CdHgBe2Te4 (P3m1) was studied in AM05 (remark: doubtful: it includes the strain energy of another functional's geometry), where its ΔE$_{f}$ equals -0.21 eV atom⁻¹.
Ba$_{2}$SrRuO$_{6}$ (No. 87) (-0.5% biaxial strain in the (001) plane) was studied in DFT (r2SCAN) (remark: not the ground state), where its density of states within about 0.2 eV of the Fermi energy equals 0.447 states/eV per atom, its spin polarization around the Fermi energy equals 99.99 %, its maximum spin magnetic moment on a single atom equals 1.195 Bohr magnetons, its ΔE vs. the undeformed cell equals 0.317 meV per atom and its mean in-plane stress σ$_{∥}$ (positive = tensile) equals -0.952 GPa.
Within SCAN, InAl$_{2}$BN$_{4}$ (No. 111) (at 5 GPa) is found to have an atomic volume of 10.0 Å^3/atom.
Pt$_{5}$Cd (No. 12) was studied in DFT (PBEsol), where its density of states within about 0.2 eV of the Fermi energy equals 1.062 states/eV per atom, its shear modulus (VRH average) equals 71.86 GPa, its aggregate Young's modulus Y (VRH) equals 196.3 GPa, its polycrystalline Poisson's ratio ν (Hill average) equals 0.366, its polycrystalline longitudinal elastic wave velocity v$_{l}$ equals 4.179 km/s and its polycrystalline shear wave velocity equals 1.923 km/s.